Calculated properties

| Formula | Space group | System | Theory | Remark | Result |
|---|---|---|---|---|---|
| MnCoY2O6 (010) | P2_1/c | d_slab = 8.3 Å | DFT-PBEsol | - | density of electronic states g(E) within roughly 0.2 eV on either side of the Fermi level 0.396 states/eV per atom; spin polarisation of the electronic states near the Fermi level -53.88 %; max. atomic spin moment ms 2.939 μ_B |
| VTiNb2O8 (010) | Imm2 | d_slab = 10.0 Å | DFT (r2SCAN) | doubtful: a label or description may not fit the structure that was computed | mean NN distance 1.910 angstrom; geometric slab thickness excluding atomic radii 9.151 angstrom; closest atom–atom distance 1.792 angstrom |
| AlScYN3 | P3m1 | V_{N}^× center (site 2 of 6), pure-element reservoirs, 48-atom supercell | DFT-PBEsol | doubtful | formation enthalpy 2.35 eV |
| Ti4MoWCr6 | I4/mmm | - | rev-vdW-DF2 | doubtful: it includes the strain energy of another functional's geometry | mixing enthalpy with respect to P4/mmm Ti2WCr3 and P4/mmm Ti2MoCr3 -7.753 meV/atom |
| MoV (110) | Pm-3m | d_slab = 10.7 Å | vdW-DF3-opt2 | - | work function Φ 4.83 eV |
| Zn2YbAs2 (11-20) | P-3m1 | d_slab = 8.3 Å | DFT-PBEsol | - | E_vac − E_CBM 3.39 eV |
| Cu3Sr2S3O2 | Imm2 | - | DFT (r2SCAN) | - | mean atomic volume 17.7 A^3/atom |
| Ru2HfSi2 | I4/mmm | Ga_{Si} center, 1 of 10 replaced | rMS-RPBEl | - | density of electronic states g(E) within roughly 0.4 eV on either side of the Fermi level 0.392 states/eV per atom |
| Cu3AsS2Se2 | Fmm2 | Sb_{As} center, 1 of 4 replaced | r²SCAN+rVV10+SOC | doubtful: it includes the strain energy of another functional's geometry | ΔE_sub -0.18 eV |
| In3AgPt2Y3 (10-10) | P-62m | d_slab = 13.3 Å | DFT (r2SCAN) | - | density of electronic states g(E) within roughly 0.2 eV on either side of the Fermi level 0.601 states/eV per atom |
| AuAsS | Pca2_1 | - | HSE06+D3 | - | a-axis length 8.043 angstrom; unit-cell edge length b 5.800 angstrom; cell length c 5.638 angstrom; calculated density 7.676 g/cc; mean NN distance 2.306 angstrom; mean nearest-neighbour (NN) distance of sulfur for a coordination number of 3 2.364 angstrom |
| In2Cs2As2O (010) | C2/m | d_slab = 4.3 Å | HSEsol | - | ionization energy 2.94 eV |
| SnGa2MgN4 | Pm | P_{N} center (next to 3 Ga and 1 Mg), 1 of 16 replaced | hybrid DFT (HSE06) | - | a-axis length 5.393 angstrom; unit-cell edge length b 3.340 angstrom; cell length c 5.798 angstrom; mean dopant–neighbour distance over the 4 closest atoms 2.316 angstrom; relative change in volume per atom 3.798 % |
| Ga8Te4SeS3 | Pm | Ga_{i}^× center, supercell size: 32 atoms | HSE06+D3(BJ) | - | calculated width of the largest electronic gap close to EF 1.124 eV; calculated HOMO-LUMO energy gap ΔEHL 0.000 eV |
| Cu4PdMn | F-43m | Mn_{Pd}^× center, supercell size: 24 atoms | DFT (LDA) | - | density of electronic states g(E) within roughly 0.4 eV on either side of the Fermi level 0.593 states/eV per atom; spin polarisation of the electronic states near the Fermi level -32.29 %; net spin magnetisation per cell 20.17 μ_B; max. atomic spin moment ms 3.682 μ_B |
| CoMnVSi (110) | F-43m | d_slab = 4.0 Å | vdW-DF | doubtful | density of electronic states g(E) within roughly 0.2 eV on either side of the Fermi level 0.838 states/eV per atom; spin polarisation of the electronic states near the Fermi level -33.39 %; max. atomic spin moment ms 1.389 μ_B |